DFT results

compound & symmetry & method & compression modulus [GPa] \\
\hline
B16CaCrDy3Mn3 & Pm & DFT (r2SCAN) & 187 \\